Calculations on HfTiV2O8 (space group #21) with TPSS (remark: doubtful: it includes the strain energy of another functional's geometry) yield a formation energy referenced to the I-4m2 phases of TiVO4 and HfVO4 of 1.611 meV atom⁻¹.